Relaxed structures from a DFT study of interstitial O near the interface of amorphous HfO2 on amorphous Al2O3

They can include metastable forms and reference structures, such as a clean host or a free molecule. Learned potentials proposed many of the starting structures, and made any amorphous part.

A periodic cell (Al104Hf80O317, charge +2), relaxed in HSE06:
501
Lattice="11 11 0 -11 11 0 0 0 23.3476" pbc="T T T"
Al 3.321 7.144 0.017
O 0.746 4.491 0.108
O -3.692 7.637 0.058
O 0.769 15.485 0.138
Hf 0.074 6.535 0.187
Hf 0.072 17.533 0.22
Hf 1.264 20.463 0.209
Hf 1.218 9.462 0.364
O -8.689 11.226 0.366
Hf 4.706 13.26 0.42
O -1.368 3.081 0.472
O 3.777 5.451 0.534
O -1.317 14.1 0.493
O 3.7 16.326 0.535
O 7.101 7.247 0.563
O 2.446 11.123 0.578
Hf -6.347 13.268 0.618
Hf -6.112 9.589 0.664
Hf -2.84 12.874 0.679
Hf 8.189 12.775 0.787
Hf 4.545 9.994 0.965
O -0.785 8.27 1.143
Hf 8.078 8.907 1.097
Hf -2.692 9.087 1.067
O 1.797 18.564 1.106
O -6.434 7.583 1.187
O 1.799 7.576 1.163
O -0.923 19.2 1.153
O 4.447 7.816 1.337
O -2.295 11.071 1.438
O -3.61 5.384 1.45
O 8.626 10.931 1.486
O -3.439 15.961 1.453
O 0.898 1.888 1.623
O 1.03 12.909 1.68
Hf 5.443 5.861 1.79
O -4.517 9.757 1.781
O 6.345 9.815 1.803
Hf 5.244 16.686 1.941
O -0.796 5.676 1.975
O 4.42 12.119 1.993
O 5.1 14.674 1.953
O -5.797 14.83 1.963
O -0.755 16.65 1.994
Hf 0.058 3.76 2.085
O -7.447 9.869 2.102
Hf 0.141 14.745 2.111
O -4.195 12.594 2.265
O 0.999 20.786 2.309
O 0.967 9.785 2.404
O -6.943 12.485 2.365
Hf -8.756 11.537 2.494
O 7.092 12.724 2.623
O 3.513 9.921 2.67
Hf 2.402 11.693 2.769
Hf 2.894 19.085 2.95
O 1.605 4.374 3.024
Hf 2.999 7.982 3.046
O 1.665 15.419 3.047
Hf -2.582 5.313 3.193
Hf -0.25 8.239 3.165
O -2.438 9.049 3.162
O 8.463 8.986 3.177
Hf -2.516 16.279 3.182
Hf -0.347 19.292 3.152
O -4.252 17.517 3.319
O -1.47 3.521 3.443
O 3.987 6.234 3.393
Hf 7.444 10.855 3.386
Hf -3.5 10.968 3.368
O 3.858 17.375 3.353
O -4.425 6.463 3.539
O -1.4 14.503 3.486
Hf -5.381 13.676 3.601
O 1.303 7.061 3.675
Hf 5.321 13.619 3.702
O 1.241 18.231 3.705
O 3.521 12.839 4.146
O -1.603 6.923 4.172
O -3.859 14.942 4.196
O -1.555 17.918 4.211
O -3.847 4.01 4.273
O -1.809 11.635 4.343
O 9.035 11.598 4.449
O -9.481 11.936 4.387
Hf 2.397 5.32 4.545
O 1.328 11.836 4.474
O 4.553 15.306 4.545
O -6.798 15.074 4.557
Hf 2.578 16.216 4.607
Hf -3.564 7.985 4.695
O -7.737 8.998 4.661
O -4.597 9.816 4.663
O -7.082 13.672 4.712
Hf 7.431 7.841 4.752
O 6.409 9.709 4.762
O -4.157 12.446 4.772
O 3.225 8.535 4.937
O -0.214 20.221 4.916
O -0.171 9.092 4.964
Hf 8.418 13.548 5.009
Hf -2.414 13.55 5.047
O 6.493 12.581 5.16
Hf -0.127 0.164 5.418
Hf -0.172 11.061 5.479
O 1.793 3.621 5.579
Hf -5.322 5.667 5.631
O 1.935 14.55 5.593
O 5.71 7.509 5.832
O -5.331 7.716 5.773
O -3.375 16.959 5.8
O -3.322 6.204 5.876
Hf -6.36 9.464 5.929
Hf -5.393 16.458 5.937
Hf 4.65 9.262 6.027
O -6.753 11.535 6.038
O 1.195 6.143 6.08
Hf -0.639 7.232 6.146
O 4.189 11.249 6.087
Hf 2.647 12.641 6.119
Hf -8.438 12.762 6.146
O 1.304 17.086 6.051
Hf -0.499 18.204 6.114
O -0.666 2.104 6.152
O -1.023 5.132 6.183
O -2.429 8.692 6.177
O -0.668 13.076 6.209
O -0.953 16.115 6.167
O -2.395 19.542 6.213
O 3.777 16.992 6.395
O 3.706 5.92 6.464
O -5.443 14.151 6.515
O -9.563 11.082 6.796
O -2.876 3.179 6.882
O 1.411 11.026 6.873
O -2.846 14.22 6.894
O 4.351 13.794 6.998
Hf 0.648 15.146 7.03
Hf 0.589 4.215 7.054
Hf 5.66 12.217 7.203
O -6.707 14.077 7.241
O 9.937 10.645 7.321
O 0.904 19.255 7.297
O 0.785 8.26 7.36
O -1.14 10.673 7.393
O -4.787 4.991 7.482
Hf -2.656 5.124 7.507
Hf 7.957 9.828 7.543
O 7.74 11.813 7.518
Hf -5.404 12.29 7.486
Hf -2.563 16.133 7.54
Hf -3.097 9.88 7.585
O -3.324 11.879 7.617
Hf 2.416 7.054 7.651
O -7.346 8.791 7.728
O 5.911 10.084 7.666
O -5.147 10.167 7.657
Hf 2.531 18.01 7.663
O 3.679 8.704 7.829
O 1.604 13.439 7.844
O -4.741 16.247 7.817
O 1.656 2.489 7.854
O -1.539 6.978 7.904
O -1.41 17.928 7.89
Hf -1.572 1.813 8.053
Hf -1.573 12.833 8.116
O -0.942 3.815 8.432
O 1.542 5.357 8.411
Hf 0.581 9.999 8.421
O -0.916 14.827 8.448
O 1.515 16.359 8.395
Hf 0.654 20.993 8.356
Hf 4.887 15.007 8.649
O -7.123 11.83 8.675
O 3.869 11.773 8.674
O 6.006 13.338 8.937
Hf -5.977 15.174 9.051
O -5.004 13.379 9.18
O 0.002 0.839 9.346
O 8.389 9.252 9.349
O 4.145 16.888 9.31
O -2.662 9.273 9.374
Hf -6.759 9.908 9.413
Hf 4.26 9.913 9.432
O -0.048 11.831 9.397
O -2.652 5.466 9.558
O 4.164 5.967 9.554
Hf 2.214 12.659 9.624
O -2.597 16.497 9.598
O 3.21 3.585 9.75
O -8.864 10.386 9.74
Hf -8.779 12.74 9.684
O 3.177 14.519 9.677
O 2.097 10.358 9.759
Hf -1.605 7.348 9.899
O 2.109 7.36 9.874
O 2.276 18.339 9.885
Hf -1.551 18.359 9.892
O 0.015 19.717 9.891
O -2.112 2.175 9.978
O -5.247 8.466 9.984
O -0.081 8.731 9.957
O -2.11 13.22 10.031
O 5.775 8.476 10.063
Hf 2.163 5.328 10.331
Hf 2.206 16.247 10.277
O 5.834 10.94 10.422
Hf -1.425 4.057 10.523
O -5.225 10.931 10.455
O 0.813 3.798 10.553
O 0.798 14.83 10.58
Hf -1.385 15.085 10.561
O 5.614 14.97 10.786
Hf -6.467 7.139 10.874
Hf 5.596 12.878 10.892
O -0.484 6.053 11.011
O -5.389 14.963 11.031
O -0.451 17.085 11.03
Hf 4.581 7.21 11.059
Hf -3.791 9.618 11.081
Hf 7.255 9.624 11.062
Hf -5.381 12.822 11.13
O -7.374 8.963 11.235
O 3.704 12.514 11.246
Hf -0.826 0.875 11.286
O 3.59 8.986 11.252
O -7.303 12.514 11.302
Hf 1.469 8.916 11.368
Hf -0.865 11.897 11.355
Hf 1.516 19.925 11.365
O -2.663 7.882 11.501
O -2.59 18.914 11.516
O 1.269 1.463 11.597
O 1.273 12.472 11.578
O -2.852 11.332 11.78
O 8.226 11.306 11.755
O -2.768 4.418 12.044
O 3.15 6.033 12.048
O -4.87 6.484 12.02
O 3.203 16.955 12.004
O -0.837 2.725 12.108
Al -4.494 4.74 12.052
O 6.208 6.527 12.078
O -0.049 10.149 12.116
O -2.714 15.437 12.102
O -0.049 21.128 12.08
Al 0.863 3.205 12.23
O -0.813 13.744 12.154
Al 0.889 14.197 12.239
Al -4.42 15.797 12.176
Al 2.724 12.218 12.724
O 6.454 13.081 12.711
Al -0.28 6.277 12.779
Al -8.289 12.22 12.784
Al -0.236 17.292 12.789
O 1.124 18.47 12.824
O 1.063 7.478 12.855
O -4.62 13.01 12.95
Al -3.537 7.313 12.983
O -4.192 9.074 12.998
O 6.839 9.11 12.996
Al -3.455 18.368 13.015
O 0.635 4.795 13.104
O 0.66 15.794 13.12
O -8.902 10.421 13.161
O 2.094 10.489 13.228
Al 8.1 12.328 13.335
O 2.216 2.925 13.365
Al -2.968 12.307 13.431
O 2.225 13.897 13.389
O -1.959 6.321 13.55
O 4.238 11.644 13.63
O -1.901 17.363 13.591
Al 2.729 17.591 13.632
Al 2.695 6.644 13.669
O -1.21 11.745 13.664
O 9.809 11.738 13.659
O -4.435 4.594 13.846
O -6.83 11.631 13.751
Al 0.31 21.658 13.848
Al 0.306 10.68 13.885
O -4.35 15.688 13.925
Al -2.645 4.533 13.962
O -7.474 8.162 14
O 3.508 8.232 14.001
Al -2.581 15.54 14.025
Al 5.612 12.534 14.197
O -2.382 2.803 14.296
Al -7.493 9.969 14.25
Al 3.55 10.047 14.258
O -2.395 13.797 14.342
O 4.377 5.937 14.449
O 7.005 11.463 14.529
O 4.353 16.858 14.525
O -3.948 11.371 14.623
Al -5.461 12.387 14.569
Al 1.515 4.064 14.685
Al -4.174 9.617 14.689
Al 6.826 9.694 14.675
Al 1.491 15.084 14.692
O 0.866 1.174 14.846
O -4.256 7.317 14.754
O 6.756 7.356 14.762
Al -0.786 2.105 14.896
O 0.814 12.195 14.927
Al -0.816 13.103 14.931
Al 4.876 7.581 15.027
O 1.957 5.808 15.092
Al -6.124 7.521 15.051
Al 5.382 15.599 15.13
Al -5.609 15.703 15.118
O 1.927 16.834 15.081
O -0.2 9.62 15.2
O -0.196 20.623 15.188
O -0.181 3.796 15.326
O -5.854 9.466 15.279
O 5.159 9.509 15.292
O -5.838 13.967 15.336
O -0.206 14.812 15.343
O 5.213 13.791 15.391
O -2.773 9.125 15.646
O 8.229 9.177 15.621
O -2.592 5.202 15.795
O -8.079 10.645 15.782
O 3.068 10.834 15.775
O -2.573 16.211 15.824
Al -2.794 7.269 15.917
Al -2.789 18.309 15.908
O 2.357 3.128 15.99
Al -8.822 12.263 16.033
Al 2.168 12.349 16.041
O 2.373 14.198 15.998
O -1.012 7.044 16.189
O -1.016 18.075 16.219
Al 9.333 10.399 16.342
O -1.435 12.168 16.318
O 9.653 12.194 16.31
Al -0.76 5.161 16.425
Al -1.717 10.379 16.361
Al -0.775 16.184 16.449
Al 0.046 8.431 16.479
Al 0.066 19.448 16.479
O -5.805 11.848 16.582
O 4.301 7.337 16.686
O -6.623 7.407 16.738
Al 2.259 6.228 16.825
Al 2.224 17.224 16.816
Al -6.633 10.287 16.889
O -5.16 15.905 16.898
O 5.872 15.882 16.863
Al 4.345 10.303 16.988
Al -5.547 13.498 17.05
O 1.612 7.896 17.142
O 1.633 18.905 17.127
Al 5.505 13.381 17.152
Al -3.353 4.607 17.314
O -3.8 13.837 17.341
Al -3.382 15.662 17.339
O 0.715 5.471 17.354
O 5.31 11.711 17.351
O 7.248 13.815 17.351
O 0.708 16.471 17.36
O -3.608 7.239 17.536
O -3.64 18.163 17.493
O -0.66 9.669 17.613
O 8.031 10.952 17.611
Al -2.562 12.613 17.56
Al 8.521 12.629 17.555
O -0.632 20.68 17.613
O -3.011 10.924 17.711
O -8.49 12.487 17.742
O 2.487 12.54 17.742
Al 2.528 3.336 17.76
Al 5.615 7.61 17.809
Al 2.547 14.379 17.78
O -1.418 4.328 17.907
O 3.184 5.131 17.891
Al -5.333 7.721 17.859
O 3.197 16.193 17.894
O 5.525 9.327 18.005
O -5.393 9.48 18.027
O -1.425 15.393 17.956
O -7.942 10.049 18.21
O 2.962 10.051 18.183
O -6.601 14.112 18.388
O 4.399 14.172 18.37
Al 4.92 16.009 18.41
Al 4.887 4.967 18.457
Al 2.164 19.643 18.644
Al 2.122 8.639 18.669
Al 6.862 10.244 18.682
O 1.17 3.5 18.935
Al -4.003 10.131 18.905
Al 0.163 5.012 19.022
O -3.373 5.094 19.038
O 1.182 14.523 18.955
Al 0.146 15.999 19.029
O -1.867 2.028 19.131
O -1.923 13.08 19.099
O -3.404 16.13 19.076
O -5.614 6.603 19.179
O 5.31 6.576 19.174
Al -0.277 10.377 19.183
Al 2.708 11.487 19.229
Al -0.301 21.333 19.22
Al -3.005 6.924 19.321
Al -8.307 11.461 19.252
Al -2.998 17.974 19.274
O -1.279 6.878 19.503
O 7.608 8.842 19.514
O -10.136 11.586 19.537
O -1.286 17.907 19.532
Al -2.181 3.814 19.563
O 0.682 8.981 19.648
O 0.884 11.618 19.552
Al -2.21 14.846 19.585
O 0.724 19.965 19.643
O -3.468 8.724 19.786
O 1.119 6.235 19.947
O 3.05 7.907 19.943
O 1.111 17.224 19.935
O 3.09 18.873 19.899
O 6.706 11.416 20.082
Al 0.988 2.26 20.167
O -4.314 11.389 20.18
Al 1.051 13.283 20.198
O -5.698 15.425 20.245
O 5.38 15.403 20.196
O -1.549 10.818 20.284
O -8.263 12.938 20.292
O 2.797 12.966 20.262
Al 4.02 14.188 20.338
Al 0.011 7.547 20.425
O 9.447 10.741 20.366
Al -7.062 14.188 20.379
Al 0.032 18.544 20.433
O -0.741 4.234 20.511
O 3.792 10.622 20.525
Al -2.761 12.309 20.488
Al 8.271 12.252 20.521
O -0.751 15.205 20.539
O -7.144 10.583 20.553
Al 2.691 17.258 20.727
Al 2.687 6.295 20.773
O -3.225 14.052 20.83
Al -5.293 6.01 20.945
O 7.872 14.03 20.879
Al 5.71 6.08 20.957
O -3.732 17.958 21.023
O 2.96 4.511 21.118
O -3.663 6.762 21.086
Al -6.99 8.824 21.113
Al 3.976 8.874 21.138
O 3.006 15.488 21.078
Al 7.231 8.698 21.221
Al 5.292 11.288 21.24
Al -5.752 11.379 21.332
O -5.962 13.214 21.369
O 5.094 13.237 21.411
Al -3.716 8.492 21.603
O 5.655 9.363 21.555
Al -4.68 14.475 21.624
O -6.682 6.888 21.671
O 4.319 6.956 21.706
Al 6.412 14.454 21.664
O -5.351 9.272 21.842
O 0.437 2.411 21.861
O 0.516 13.411 21.899
Al -1.333 10.732 22.015
O 0.101 8.062 22.139
Al 9.522 10.569 22.108
O 0.128 19.087 22.146
O -2.401 12.105 22.233
Al -0.666 3.885 22.311
O 8.461 11.956 22.294
Al -0.603 14.858 22.332
O -4.713 5.048 22.422
O 1.953 6.331 22.425
O 8.383 9.261 22.44
O -2.451 9.473 22.411
O -4.633 16.089 22.372
O 1.934 17.276 22.373
O -1.554 5.557 22.686
O -7.878 8.863 22.704
O -1.521 16.56 22.679
O 3.132 8.954 22.787
O 0.179 10.963 22.839
Al 2.498 15.485 22.841
Al 2.53 4.562 22.9
O 0.037 21.885 22.858
O 5.188 11.39 23.018
Al -3.288 5.927 23.057
O -5.897 11.412 23.147
Al 1.28 1.583 23.216
O -4.456 13.7 23.241
O 2.834 13.735 23.197
Al -3.217 16.763 23.196
Al 1.374 12.507 23.277
O 6.647 13.697 23.319
O -8.152 13.815 23.265
Al 3.307 18.026 23.31

A periodic cell (Al104Hf80O317, charge +1, net moment 1 μB), relaxed in HSE06:
501
Lattice="11 11 0 -11 11 0 0 0 23.3476" pbc="T T T"
Al 3.308 7.154 0.01
Al -3.225 16.732 -0.002
O 0.751 4.51 0.133
O 0.751 15.507 0.141
Hf 0.049 6.546 0.235
Hf 0.056 17.538 0.191
Hf 1.189 9.505 0.328
Hf 1.164 20.468 0.32
Hf -6.323 13.304 0.441
Hf 4.686 13.294 0.435
O -1.333 3.073 0.491
O 3.756 5.437 0.516
O -8.611 11.149 0.514
O 2.397 11.181 0.514
O -1.342 14.079 0.524
O 3.764 16.435 0.505
O -3.862 7.238 0.612
O 7.155 7.272 0.603
Hf -2.843 12.842 0.814
Hf 8.158 12.85 0.793
Hf -6.478 9.977 0.918
Hf 4.514 9.989 0.94
O -0.947 8.216 1.14
Hf -2.929 8.916 1.053
Hf 8.095 8.944 1.059
O -0.901 19.255 1.096
O 1.742 7.609 1.154
O 1.735 18.569 1.151
O -6.577 7.804 1.298
O 4.42 7.804 1.325
O -2.417 10.981 1.475
O 8.584 10.991 1.458
O -3.533 4.95 1.568
O -3.536 16 1.611
O 0.971 1.917 1.655
O -4.68 9.805 1.749
O 6.32 9.814 1.748
O 0.982 12.957 1.676
Hf -5.647 5.793 1.841
Hf 5.325 5.807 1.858
O -0.823 5.62 1.997
O -6.619 12.146 1.988
O 4.388 12.14 1.994
O -5.96 14.748 1.993
O 5.055 14.744 1.962
O -0.745 16.737 2.034
Hf 0.068 3.756 2.13
Hf 0.07 14.797 2.151
O 0.861 9.863 2.333
O 0.922 20.76 2.349
O -7.537 9.916 2.593
O 3.407 9.925 2.591
O 7.044 12.752 2.615
Hf -8.7 11.65 2.69
Hf 2.339 11.725 2.739
O -3.966 12.741 2.658
O 1.633 4.416 3.018
Hf 2.893 7.991 3.044
Hf 2.922 18.985 3.013
Hf -0.339 8.342 3.136
O -2.564 9.006 3.138
O 8.439 8.993 3.125
O 1.641 15.365 3.067
Hf -0.29 19.12 3.083
Hf -2.571 5.239 3.302
O 3.878 6.252 3.314
Hf -3.604 10.852 3.319
Hf 7.371 10.866 3.309
O 3.927 17.271 3.308
Hf -2.621 16.248 3.376
O -1.464 3.456 3.509
O -4.389 6.441 3.478
O -1.482 14.504 3.531
O -4.461 17.456 3.529
O 1.179 7.192 3.694
Hf -5.767 13.601 3.679
Hf 5.282 13.633 3.68
O 1.274 18.061 3.698
O -7.601 12.761 4.088
O 3.477 12.814 4.135
O -1.592 6.942 4.166
O -1.594 17.925 4.195
O -3.9 3.961 4.342
O -3.948 14.952 4.329
O -9.854 11.764 4.37
O 1.239 11.873 4.424
O 8.914 11.519 4.471
O -2.095 11.556 4.511
Hf 2.562 5.15 4.593
O 4.501 15.232 4.614
Hf 2.58 16.197 4.596
Hf -3.556 7.914 4.712
Hf 7.469 7.945 4.718
O -4.653 9.75 4.69
O 6.34 9.747 4.676
O -6.53 15.202 4.665
O -7.786 8.563 4.89
O 3.228 8.588 4.902
O -0.268 9.173 4.945
O -0.206 20.028 4.898
Hf 8.388 13.483 5.047
Hf -2.66 13.5 5.06
O 6.435 12.585 5.186
O -4.63 12.621 5.26
Hf 10.664 10.962 5.442
O 1.824 3.475 5.528
Hf -0.249 11.12 5.465
Hf -5.298 5.55 5.64
O 1.9 14.541 5.588
Hf -5.326 16.615 5.615
O -3.268 17.022 5.72
O -3.262 6.058 5.774
O -5.259 7.587 5.829
O 5.82 7.637 5.919
Hf -8.586 12.486 5.93
O 1.268 6.045 6.031
Hf -6.382 9.285 5.978
Hf 4.634 9.294 6.007
O -0.954 5.051 6.141
Hf -0.551 7.159 6.062
O -6.889 11.268 6.111
O 4.162 11.272 6.108
Hf 2.616 12.646 6.084
O 1.31 17.065 6.075
Hf -0.491 18.195 6.12
O -0.739 1.985 6.163
O -2.43 8.586 6.204
O 8.59 8.63 6.192
O -0.762 13.076 6.176
O -0.949 16.106 6.167
O 3.771 6.088 6.32
O 3.797 16.895 6.449
O -9.67 10.921 6.749
O -6.846 13.657 6.727
O 1.381 11.043 6.812
O -2.88 3.144 6.914
O -2.91 14.184 6.921
Hf 0.662 4.127 7.034
O 4.322 13.807 7.022
Hf 0.642 15.141 7.036
Hf -5.336 12.155 7.248
Hf 5.642 12.24 7.201
O 0.84 8.238 7.265
O -7.133 14.757 7.33
O -1.127 10.631 7.395
O 9.873 10.573 7.4
O 0.886 19.2 7.353
O -4.737 4.983 7.509
Hf -2.585 5.08 7.48
O 7.717 11.789 7.546
O -4.752 16.062 7.511
Hf -2.581 16.117 7.481
Hf 2.46 7.032 7.573
Hf -3.061 9.815 7.568
Hf 7.897 9.805 7.595
O -5.114 10.099 7.631
O -3.3 11.813 7.583
O 5.861 10.104 7.692
Hf 2.538 17.959 7.663
O 1.626 2.357 7.81
O -7.306 8.704 7.814
O 3.654 8.725 7.817
O 1.586 13.426 7.843
O -1.424 6.9 7.857
O -1.473 17.947 7.876
Hf -1.569 1.769 8.075
Hf -1.588 12.817 8.095
O -0.895 3.782 8.416
O 1.655 5.306 8.351
Hf 0.619 9.964 8.35
O -0.937 14.81 8.435
O 1.499 16.341 8.422
Hf 0.628 20.955 8.392
Hf 4.876 15.026 8.635
O -7.065 11.814 8.678
O 3.876 11.781 8.705
O -5.095 13.446 8.877
O 5.996 13.358 8.936
Hf -5.868 15.338 9.015
O -2.656 9.185 9.349
O 4.12 16.893 9.311
O -0.049 0.777 9.362
O 8.375 9.225 9.386
Hf -6.735 9.906 9.407
Hf 4.277 9.912 9.413
O -0.051 11.819 9.37
O -2.614 5.455 9.531
O 4.232 6.072 9.538
Hf 2.218 12.658 9.623
Hf -8.681 12.751 9.607
O -2.668 16.46 9.553
O 3.309 3.609 9.747
O 2.095 10.346 9.731
O -8.856 10.365 9.72
O 3.175 14.514 9.694
Hf -1.587 7.316 9.858
O 2.062 7.336 9.856
O -0.082 8.741 9.9
Hf -1.58 18.338 9.886
O 2.248 18.316 9.937
O -0.008 19.679 9.935
O -2.107 2.192 10.001
O -5.236 8.458 10.013
O -2.197 13.208 9.998
O 5.801 8.477 10.09
Hf 2.209 5.333 10.295
O -5.106 10.935 10.349
Hf 2.188 16.231 10.304
O 5.855 10.944 10.439
O 0.853 3.842 10.539
Hf -1.396 4.052 10.516
Hf -1.419 15.053 10.541
O 0.773 14.804 10.577
O 5.611 14.982 10.792
Hf -6.475 7.131 10.875
Hf -5.313 12.845 10.857
Hf 5.583 12.89 10.882
O -5.238 14.982 10.922
O -0.478 6.059 11.014
O -0.493 17.051 11.018
Hf 4.623 7.236 11.118
Hf -3.755 9.574 11.067
Hf 7.273 9.635 11.093
O -7.366 8.971 11.229
O 3.587 8.978 11.227
Hf -0.783 0.876 11.297
Hf 1.475 8.881 11.31
Hf -0.813 11.826 11.304
O -7.193 12.527 11.255
O 3.7 12.506 11.262
Hf 1.528 19.897 11.359
O 1.353 1.487 11.528
O -2.634 7.854 11.494
O -2.59 18.899 11.532
O 1.274 12.444 11.581
O -2.763 11.254 11.764
O 8.271 11.296 11.77
O -2.745 4.424 12.038
Al -4.475 4.742 12.046
O 3.189 6.009 12.035
O -4.859 6.485 12.012
O 3.206 16.951 12.015
O -0.769 2.733 12.101
O 6.226 6.49 12.135
O -0.02 10.11 12.115
O -0.845 13.679 12.103
O -2.678 15.459 12.135
O 0.014 21.15 12.102
Al 0.93 3.211 12.203
Al 0.856 14.168 12.235
Al -4.392 15.756 12.2
Al -8.22 12.224 12.713
Al 2.729 12.206 12.74
O -4.503 13.064 12.709
O 6.468 13.072 12.697
Al -0.257 6.272 12.773
O 1.096 7.466 12.84
Al -0.251 17.273 12.777
O 1.118 18.45 12.819
Al -3.523 7.309 12.976
O -4.174 9.078 12.995
O 6.843 9.098 13.017
Al -3.434 18.361 13.035
O 0.684 4.797 13.102
O 0.625 15.767 13.11
O -8.857 10.491 13.223
O 2.123 10.468 13.24
Al -2.867 12.311 13.346
Al 8.122 12.331 13.332
O 2.259 2.906 13.366
O 2.218 13.9 13.368
O -1.932 6.323 13.56
Al 2.694 6.633 13.647
O -6.722 11.638 13.633
O 4.25 11.644 13.649
O -1.898 17.366 13.615
Al 2.744 17.609 13.633
O -1.17 11.717 13.683
O 9.841 11.754 13.667
O -4.418 4.596 13.841
Al -10.649 10.691 13.878
Al 0.343 10.658 13.887
Al -2.631 4.54 13.964
O -7.468 8.206 13.994
O 3.584 8.187 13.955
O -4.372 15.559 13.952
Al -2.571 15.529 14.052
Al -5.355 12.537 14.2
Al 5.627 12.546 14.194
O -2.362 2.811 14.278
Al -7.411 10.032 14.262
Al 3.582 10.025 14.266
O -2.355 13.78 14.322
O 4.388 5.847 14.492
O -3.973 11.451 14.535
O 7.022 11.473 14.527
O 4.373 16.874 14.47
Al 1.523 4.097 14.68
O -4.252 7.303 14.737
Al -4.167 9.684 14.666
Al 6.827 9.711 14.688
Al 1.507 15.085 14.682
O 6.772 7.317 14.77
O 0.864 1.21 14.905
Al -0.775 2.125 14.905
O 0.86 12.192 14.9
Al -0.772 13.095 14.932
Al -6.116 7.536 15.016
Al 4.907 7.512 15.025
O 1.951 5.851 15.089
Al 5.386 15.618 15.116
O 1.948 16.833 15.069
O -0.18 9.626 15.224
Al -5.62 15.589 15.171
O -0.174 20.64 15.201
O -0.169 3.82 15.333
O -5.826 9.494 15.293
O 5.168 9.497 15.298
O -0.184 14.81 15.349
O -5.776 13.767 15.424
O 5.223 13.811 15.377
O -2.775 9.161 15.62
O 8.231 9.184 15.626
O -2.582 5.198 15.792
O 3.07 10.81 15.781
O -7.894 10.851 15.773
O -2.556 16.195 15.831
Al -2.795 7.287 15.884
Al -2.784 18.313 15.919
O 2.406 3.214 15.989
Al 2.19 12.342 16.043
Al -8.799 12.367 16.034
O 2.391 14.192 15.988
O -1.023 7.067 16.206
O -1.019 18.084 16.235
Al 9.327 10.425 16.347
O -1.341 12.194 16.34
O 9.632 12.22 16.308
Al -0.757 5.183 16.435
Al -1.683 10.4 16.361
Al 0.047 8.443 16.515
Al -0.749 16.186 16.457
Al 0.057 19.462 16.497
O -6.71 7.325 16.672
O 4.309 7.341 16.683
Al 2.275 6.258 16.826
Al 2.284 17.258 16.806
O -5.143 15.883 16.899
O 5.84 15.887 16.869
Al -6.66 10.313 17.009
Al 4.344 10.316 17.001
Al 5.507 13.41 17.147
O 1.623 18.922 17.141
O 1.619 7.919 17.16
Al -5.479 13.377 17.194
Al -3.377 4.677 17.327
O 5.307 11.736 17.311
Al -3.362 15.654 17.349
O 0.728 5.497 17.352
O -5.656 11.697 17.428
O -3.742 13.844 17.372
O 7.246 13.863 17.353
O 0.737 16.496 17.354
O -3.652 7.154 17.473
O -3.644 18.169 17.498
O -0.659 9.683 17.642
O -2.988 10.976 17.604
O 8.018 10.981 17.606
Al -2.477 12.648 17.573
Al 8.504 12.662 17.554
O -0.641 20.712 17.62
O 2.484 12.549 17.747
O -8.488 12.562 17.739
Al 2.548 3.398 17.782
Al -5.396 7.608 17.798
Al 5.613 7.63 17.817
Al 2.531 14.388 17.778
O -1.409 4.393 17.939
O 3.199 5.177 17.906
O 3.189 16.169 17.896
O -5.503 9.318 18.008
O 5.528 9.348 18.02
O -1.398 15.38 17.96
O -8.054 10.081 18.187
O 2.961 10.072 18.2
O -6.581 14.171 18.422
O 4.406 14.164 18.404
Al 4.897 15.976 18.444
Al 4.911 4.987 18.464
Al 2.112 8.665 18.69
Al -4.191 10.298 18.659
Al 6.874 10.261 18.692
Al 2.114 19.663 18.672
O 1.177 3.54 18.945
Al 0.163 5.034 19.023
O 1.169 14.535 18.952
Al 0.163 16.034 19.03
O -1.877 2.067 19.121
O -3.386 5.138 19.066
O -1.875 13.056 19.146
O -3.38 16.124 19.08
O -5.692 6.577 19.162
O 5.321 6.591 19.178
Al -0.314 10.376 19.239
Al -8.308 11.516 19.238
Al 2.682 11.508 19.247
Al -0.303 21.391 19.222
Al -3.006 6.999 19.26
Al -2.996 17.977 19.276
O -1.292 6.923 19.513
O -3.402 8.894 19.476
O 7.648 8.871 19.502
O -10.134 11.642 19.536
O -1.278 17.886 19.51
Al -2.185 3.853 19.577
O 0.853 11.633 19.551
Al -2.176 14.843 19.6
O 0.681 8.996 19.682
O 0.677 19.997 19.657
O 3.056 7.922 19.945
O 1.121 17.258 19.945
O 3.055 18.927 19.933
O 1.108 6.259 19.956
O -4.306 11.44 20.1
O 6.704 11.436 20.085
Al 1.01 2.306 20.192
Al 1.002 13.3 20.201
O -8.239 12.995 20.282
O 2.752 12.989 20.285
O 5.353 15.439 20.258
O -5.644 15.451 20.277
O -1.556 10.791 20.395
O 9.457 10.807 20.375
Al -7.019 14.223 20.388
Al 3.977 14.212 20.373
Al 0.012 18.562 20.428
O -0.732 4.233 20.533
Al -0.001 7.562 20.454
O -7.216 10.648 20.522
O 3.784 10.646 20.53
Al -2.743 12.284 20.537
Al 8.263 12.295 20.517
O -0.726 15.23 20.556
Al 2.684 6.316 20.774
Al 2.696 17.309 20.757
O -3.156 14.05 20.88
O 7.841 14.054 20.856
Al -5.272 6.097 20.963
Al 5.725 6.104 20.988
O -3.751 7.013 20.98
O -3.739 17.995 20.997
O 2.98 4.54 21.112
Al -7.027 8.894 21.13
Al 3.982 8.895 21.137
O 2.984 15.533 21.103
Al 7.247 8.733 21.206
Al -3.772 8.752 21.183
Al -5.727 11.329 21.25
Al 5.282 11.321 21.244
O -5.929 13.266 21.423
O 5.07 13.252 21.404
O 5.663 9.385 21.545
O -5.355 9.39 21.571
Al 6.382 14.497 21.628
O -6.679 6.966 21.695
O 4.321 6.974 21.715
Al -4.612 14.505 21.654
O 0.476 2.413 21.893
O 0.474 13.409 21.911
Al -1.469 10.639 22.136
Al 9.539 10.653 22.118
O 0.089 19.081 22.137
O 0.073 8.084 22.166
Al -0.626 3.872 22.337
O -2.533 12.022 22.32
O 8.47 12.028 22.298
O -4.595 5.108 22.385
O 1.94 6.348 22.422
O -2.625 9.319 22.417
O 8.402 9.325 22.41
Al -0.633 14.857 22.355
O -4.604 16.112 22.418
O 1.944 17.335 22.406
O -1.555 5.536 22.711
O -1.566 16.52 22.735
O -7.897 8.955 22.766
O 3.126 8.973 22.779
Al 2.5 4.564 22.884
O 0.058 10.949 22.894
O -10.931 10.951 22.882
Al 2.508 15.562 22.876
O -5.848 11.424 23.022
O 5.158 11.412 23.02
O -8.187 13.8 23.22
O 2.823 13.807 23.22
Al 1.33 1.546 23.263
Al -3.217 5.714 23.32
Al 1.343 12.572 23.288
O -4.387 13.743 23.32
O 6.61 13.736 23.289
Al 3.315 18.14 23.339
